Simulation summary

bare Cu(111) slab, reaction SiMe2(NMe2)2 → C6H17N2Si* + H* (by C-H scission; SiMe2(NMe2)2 = bis(dimethylamino)dimethylsilane), 0.88 nm² cell
functional: r²SCAN+rVV10
Bader charge on the reacting Cu atom in the transition state: 0.04 e
Bader charge on the reacting C atom in the transition state: 0.59 e
Bader charge on the reacting H atom in the transition state: -0.28 e